DFT results

Crystal, System, Method, Remark, Ru 3d5/2 binding energy shift relative to the substrate peak [eV]
RuAl(110) (clean surface), "surface Ru atom (bonded to 6 Al and 4 Ru, and to C of the adsorbate; 0.1 Å above the adsorbate-free surface's top heavy atom) beside intact adsorbed Mo(CO)6, surface concentration Γ = 1.00 nm⁻²", RPBE ΔSCF on r²SCAN+rVV10 geometries, "its lab check passed, but had no case like this; at best metastable, as a reacted form is lower", 0.50